Sr2FeVO6 in P4/mmm by r2SCAN+U → magnetic moment 0.00 μB per atom
CoCs5O2Te in P4/mmm, no. 123 by r2SCAN+rVV10 → magnetic moment 0.00 μB per atom
MnPt9Ti2 in P4/mmm, no. 123 by r2SCAN → magnetic moment 0.00 μB per atom
Rb3LiMn2Cl8 in P-3m1 by r2SCAN+U+rVV10 → magnetic moment 0.00 μB per atom
MgNiO6Si2 in Pbca, no. 61 by r2SCAN+U → magnetic moment 0.00 μB per atom
Co3Ga5Zr2 in Ibam, no. 72 by r2SCAN → magnetic moment 0.21 μB per atom
Co2TaV in P4/mmm, no. 123 by r2SCAN → magnetic moment 0.96 μB per atom
InTi in Pnma, no. 62 by r2SCAN → magnetic moment 0.00 μB per atom
NiMn5Br12 in C2/m by r2SCAN+U+rVV10 → magnetic moment 0.72 μB per atom
Cu2MnPd5 in I4/mmm, no. 139 by r2SCAN → magnetic moment 0.00 μB per atom
Cl5FOsRb2 in I4mm, no. 107 by r2SCAN+rVV10 → magnetic moment 0.00 μB per atom
Ru5Si3 in Cm, no. 8 by r2SCAN → magnetic moment 0.02 μB per atom
Cr12P7 in P-6, no. 174 by r2SCAN → magnetic moment 0.03 μB per atom
CeNa2S4Y in P2/m, no. 10 by r2SCAN → magnetic moment 0.12 μB per atom
O24P6VW3 in P1, no. 1 by r2SCAN+U → magnetic moment 0.15 μB per atom
ordered Ba0.4Ca0.6 in Cmce, no. 64 by r2SCAN → magnetic moment 0.00 μB per atom